Calculated properties

According to LAK, Mg substituting for In in In2Ge2O7 [Fd-3m] (1 in 8) has a M_tot per cell of 0.999 μ_B and a maximum local spin moment of 0.082 μ_B. At the r²SCAN level, the point defect Mg_Bi (site 2 of 3) in a sheet of Bi3SbTe6 (1/6 substitution) shows a calculated widest band gap in the vicinity of the Fermi level of 1.167 eV and a calculated energy of the lowest unoccupied state relative to the highest occupied state of 0.000 eV. According to rev-vdW-DF2, Bi2SbAs3 [Cm] (remark: doubtful: it includes the strain energy of another functional's geometry) has a mixing energy relative to SbAs and BiAs in the C2/m structure of 2.169 meV per atom. At the MACE-MPA-0 (machine-learned potential) level, SnSiO4 (100) [Pmn21] (4.4 Å thin film) shows a surface energy per unit area of 1.27 J m-2. According to PW91, In2AgAu5O4 [Pm] (remark: doubtful: it includes the strain energy of another functional's geometry) has a mixing energy relative to InAu3O2 and InAg3O2 in the Pmma structure of -6.245 meV per atom. According to HSE, the (100) surface of Ga3As2Sb [I-4m2] (8.4 Å film) has an E_vac − E_CBM of 3.74 eV. At the GGA-PBE level, Ti6CN5 [Cmmm] shows a cell parameter a of 4.256 Å, a unit cell dimension b of 12.81 Å and a unit-cell edge length c of 4.255 Å. At the GGA-PBEsol level, MnFeCo2 (110) [P4mm] (6.9 Å thin film) (remark: doubtful) shows a mean distance to the closest neighbouring atom of 2.384 Å, a slab thickness between the outermost nuclei of 5.480 Å and a smallest interatomic separation of 2.340 Å.